Simulation summary

H adatom on Rh(111) precovered with 12.7 H atoms per nm², surface cell area 1.57 nm² | rev-vdW-DF2 | shortest H–Rh bond length between adsorbate and surface: 1.83 angstrom